DFT results

Crystal, System, Theory, Remark, Result
amorphous Ga-Zn oxide (Ga:Zn = 1:1), "Ga atom (neighbours O at 1.84, 1.84, 1.85 and 1.85 Å; nearest metal Zn at 2.89 Å; 4.41 Å from the defect) at an O vacancy holding one H (charge 0; as H on metal; the missing O was bonded to 1 Ga and 3 Zn; nearest metals Zn at 1.7 Å, Zn at 2.0 Å, Ga at 2.2 Å, Zn at 2.7 Å and Zn at 3.0 Å)", r2SCAN, a learned potential made the glass; it may ionize in a larger cell; this form is never the stable one in HSE06, integrated s spin density within the atom's PAW sphere 0.004 electrons; n_p↑ − n_p↓ within the atomic PAW sphere 0.002 electrons; spin-up minus spin-down d occupation in the atom's PAW sphere 0.001 electrons
hafnium at the Mo(110)//bcc Ta(110) coincidence interphase boundary, "one solute atom per 0.63 nm², with Ta strained 1.1% and 1.1% to fit a 9:8 surface-cell match at 19.5° rotation", PBEsol, "the same calculation in r2SCAN missed its lab check; an idealized interface, with no sites tried inside the Ta; an atom of the conductor has entered the other material", "Rice-Wang change in work of separation per solute atom, solute on the Mo fracture surface (negative if embrittling) -0.84 eV"
an In dangling bond (backed by two As and two O) near the interface of Al2O3 on In-terminated InAs(001), "1.0 Å into the InAs from interface 1, the upper cation-terminated (001) face of InAs against Al2O3, total charge 0, reaction: In• + HF → In-F + H", r²SCAN + harmonic transition-state theory, "one path at one site in one model; the released atom ends up bonded, not free; an end point may not be fully relaxed; may include a change elsewhere in the stack; a carrier stays in the bands, so the reacting atoms have another charge; only H's modes are counted; no tunnelling; not checked against measurements", k_H/k_D for the reverse reaction at 125 °C 2.2; k_H/k_D for the reverse reaction at 400 °C 1.8
single S adatom on the bare W termination of WC(0001), -, transition-state theory on RPBE with r²SCAN+rVV10's prefactor, the same calculation in r2SCAN+rVV10 missed its lab check on barriers, "surface-diffusion hop rate per path, lowest-barrier direction, 25 °C 0.76 s⁻¹; surface-diffusion hop rate per path, lowest-barrier direction, 100 °C 300 s⁻¹; surface-diffusion hop rate per path, lowest-barrier direction, 250 °C 280000 s⁻¹; surface-diffusion hop rate per path, lowest-barrier direction, 400 °C 1.2e+07 s⁻¹"